Calculated properties

Q: What does PBE0-D3(BJ)/SMD//B3LYP-D4 with no outer waters give for the complexation of aqueous [Sn(H₃SiO₄)(OH)₃(H₂O)₂] by H₄SiO₄ to form [Sn(H₃SiO₄)₂(OH)₂(H₂O)₂] with loss of H₂O (ligand, in any protonation state: silicate) (remark: not checked against measurements, and ωB97M-V/SMD's mean absolute error on binding constants is 9.3 log units)?
A: The log10(K_eq) at T = 25 °C is 3.4.

Task: estimate the LC-ωPBE-D3(BJ)/SMD//B3LYP-D4 with no outer waters result for ligand substitution in aqueous medium ([Mo(OH)₄(H₂O)₂] + C₆H₆O₂ ⇄ [Mo(C₆H₄O₂)(OH)₂(H₂O)₂] + 2 H₂O) (ligand, in any protonation state: catecholate) (remark: not checked against measurements, and ωB97M-V/SMD's mean absolute error on binding constants is 9.3 log units).
Answer: log10(K_eq) at T = 25 °C 8.6

Q: What does PBE0-D3(BJ)/SMD//B3LYP-D4 with 12 explicit outer waters give for ligand substitution in aqueous medium ([WO(OH)₃(H₂O)₂] + C₂H₅NO₂ ⇄ [WO(C₂H₄NO₂)(OH)₂(H₂O)] + 2 H₂O) (ligand, in any protonation state: glycinate) (remark: not checked against measurements, and ωB97M-V/SMD's mean absolute error on binding constants is 2.5 log units)?
A: The log10(K_eq) at T = 25 °C is 2.1.

Q: What does DLPNO-CCSD(T)/CBS//B3LYP-D4 plus ωB97M-V/SMD solvation with no outer waters give for the complexation of aqueous [ReO₃(OH)(H₂O)] by C₆H₆O₂ to form [ReO₃(C₆H₅O₂)(H₂O)] with loss of H₂O (ligand, in any protonation state: catecholate) (remark: not checked against measurements, and ωB97M-V/SMD's mean absolute error on binding constants is 9.3 log units)?
A: The log10(K_eq) at T = 25 °C is -1.2.